{"compound": "Nb2Co", "system": "(101)-oriented slab, about 10 Å thick, with Ni for the outermost Co", "method": "LDA", "work function [eV]": 4.35}